{"formula": "amorphous indium gallium zinc oxide with an atomic ratio of In:Ga:Zn = 2:3:1", "case": "H atom (neighbours In at 1.97 Å (which has 3 O), In at 2.07 Å (5 O); nearest O at 2.40 and 2.69 Å) at an O vacancy with one H 2.3 Å away (charge 0; as H on metal; the missing O was bonded to 2 In and 1 Ga; the metals nearest to the vacant site are Ga at 1.7 Å, In at 1.8 Å, In at 2.5 Å, Ga at 2.9 Å and Zn at 3.1 Å)", "xc": "HSE06 on r2SCAN geometries", "remark": "a learned potential made the glass; this form is never the stable one in HSE06", "net s spin on the atom (in its PAW sphere) [electrons]": 0.089}
{"formula": "InGaZnO4 in a low-density amorphous state at 5.53 g/cm³", "case": "In atom (neighbours O at 2.07, 2.13, 2.13, 2.14 and 2.20 Å; nearest metal In at 3.21 Å; 2.72 Å from the defect) at an O vacancy with one H 2.6 Å away (charge 0; as H on metal; the missing O was bonded to 4 In; the metals nearest to the vacant site are In at 2.1 Å, In at 2.2 Å, In at 2.6 Å, In at 2.7 Å and Ga at 3.6 Å)", "xc": "LAK on r2SCAN geometries", "remark": "a learned potential made the glass; this form is never the stable one in HSE06", "net s spin on the atom (in its PAW sphere) [electrons]": -0.001, "net p spin on the atom (in its PAW sphere) [electrons]": -0.001, "net d spin on the atom (in its PAW sphere) [electrons]": 0.000}